Computed values

compound; symmetry; case; functional; electronic DOS in a window of about ±0.4 eV centered on the Fermi energy [states/eV per atom]
Sr2Rh3Zn; R-3m; neutral Rh-on-Zn antisite, 24-atom cell; optB88-vdW; 0.840